Calculated properties

formula & space group & system & method & remark & result \\
\hline
hexagonal lanthanum oxide & P-3m1 & Co_La & DD-RSH-CAM & this charge state isn't settled & distance from the Co atom to its nearest neighbour, O (charge +4) 1.77 Å; displacement of the Co atom from the lattice site (charge +4) 0.74 Å \\
cubic scandium oxide & Ia-3 & Co_Sc, site 8a, first coordination shell 6 × O, average site–O distance 2.12 Å & HSE & - & distance from the Co atom to its nearest neighbour, O (charge 0) 2.05 Å; displacement of the Co atom from the lattice site (charge 0) 0.00 Å; distance from the Co atom to its nearest neighbour, O (charge -1) 2.16 Å; displacement of the Co atom from the lattice site (charge -1) 0.00 Å; distance from the Co atom to its nearest neighbour, O (charge -2) 2.27 Å; displacement of the Co atom from the lattice site (charge -2) 0.01 Å \\
ferroelectric lithium tantalate & R3c & Co_Ta & HSE & - & distance from the Co atom to its nearest neighbour, O (charge -3) 2.03 Å; displacement of the Co atom from the lattice site (charge -3) 0.01 Å \\